Simulation summary

r²SCAN gives Se1 Y8 (P-62m) a main component Vzz of the EFG tensor at Se of -6.92 ×10²¹ V/m² and a Se quadrupolar asymmetry parameter ηQ of 0.00.
r2SCAN+U predicts that Cs2 O9 V4 (I-42d) has a main component Vzz of the EFG tensor at Cs of 1.96 ×10²¹ V/m², a Cs quadrupolar asymmetry parameter ηQ of 0.74, an absolute value of the nuclear quadrupole coupling constant of cesium of 0.162 MHz, a Cs NQR frequency ν_NQR (highest line) of 0.033 MHz, a main component Vzz of the EFG tensor at V of 7.25 ×10²¹ V/m² and a V quadrupolar asymmetry parameter ηQ of 0.12.
r²SCAN gives Ca3 Ga7 Pd2 (R-3m) a main component Vzz of the EFG tensor at Pd of -0.56 ×10²¹ V/m², a Pd quadrupolar asymmetry parameter ηQ of 0.00, an absolute value of the nuclear quadrupole coupling constant of palladium of 8.98 MHz and a Pd NQR frequency ν_NQR (highest line) of 2.69 MHz.
r²SCAN gives Ir4 Nb3 V1 (P2/m) a main component Vzz of the EFG tensor at V of -2.24 ×10²¹ V/m², a V quadrupolar asymmetry parameter ηQ of 0.36, an absolute value of the nuclear quadrupole coupling constant of vanadium of 2.81 MHz and a V NQR frequency ν_NQR (highest line) of 0.595 MHz.
r²SCAN gives Ba1 Mg2 Sn2 (I4/mmm) a main component Vzz of the EFG tensor at Ba of 4.60 ×10²¹ V/m², a Ba quadrupolar asymmetry parameter ηQ of 0.00, an absolute value of the nuclear quadrupole coupling constant of barium of 26.2 MHz, a Ba NQR frequency ν_NQR (highest line) of 13.1 MHz, a main component Vzz of the EFG tensor at Mg of -0.30 ×10²¹ V/m² and a Mg quadrupolar asymmetry parameter ηQ of 0.00.
r²SCAN gives Au6 Ca1 Mg1 (Pmm2) a main component Vzz of the EFG tensor at Ca of 0.74 ×10²¹ V/m², a Ca quadrupolar asymmetry parameter ηQ of 0.56, an absolute value of the nuclear quadrupole coupling constant of calcium of 0.728 MHz, a Ca NQR frequency ν_NQR (highest line) of 0.151 MHz, a main component Vzz of the EFG tensor at Mg of 0.11 ×10²¹ V/m² and a Mg quadrupolar asymmetry parameter ηQ of 0.58.
r²SCAN predicts that Cs3 Ga4 In5 (I-4m2) has a main component Vzz of the EFG tensor at Ga of 8.68 ×10²¹ V/m², a Ga quadrupolar asymmetry parameter ηQ of 0.91, an absolute value of the nuclear quadrupole coupling constant of gallium of 35.9 MHz and a Ga NQR frequency ν_NQR (highest line) of 20.3 MHz.
r²SCAN gives Fe6 Ge6 Mn1 (P6/mmm) a main component Vzz of the EFG tensor at Mn of -0.61 ×10²¹ V/m², a Mn quadrupolar asymmetry parameter ηQ of 0.00, an absolute value of the nuclear quadrupole coupling constant of manganese of 4.86 MHz, a Mn NQR frequency ν_NQR (highest line) of 1.46 MHz, a main component Vzz of the EFG tensor at Fe of -4.35 ×10²¹ V/m² and a Fe quadrupolar asymmetry parameter ηQ of 0.12.